Simulation summary

- Mo (space group Im-3m), ordered alloy with Ga on 1 of 16 Mo sites, neutral Mo15Ga cell of symmetry Pm-3m: RPBE average lattice parameter a referred to the host unit cell 3.173 Å
- Ru (space group No. 194), ordered alloy with aluminum at a site fraction x = 1/16 on the ruthenium sublattice, Ru₁₅Al (P6̄m2), uncharged cell: DFT-PBEsol average lattice parameter a referred to the host unit cell 2.693 Å, mean c lattice constant per host cell 4.258 Å